DFT results

Formula  Symmetry  Case  Functional  Calculated Kane energy of the transition across the least direct gap [eV]
cesium rubidium lutetium hydride (Cs$_{2}$RbLuH$_{6}$)  Fm$\bar{3}$m, No. 225  gap: HSE06, wavelength: 589, thickness: 500  r2SCAN  1.97
Cs$_{4}$GeSiAs$_{4}$  I222, No. 23  gap: HSE06, wavelength: 589, thickness: 500  r2SCAN  0.00